a-InGaZnO4 (cooling rate 3 K/ps), O atom (bonded to 1 In, 1 Ga and 2 Zn at 1.82 to 2.31 Å), sample 5, generated by quenching, no defect introduced by LAK on r²SCAN geometries (remark: such values missed their lab check; a learned potential made the glass) → oxygen-17 quadrupolar coupling C_Q 3.21 MHz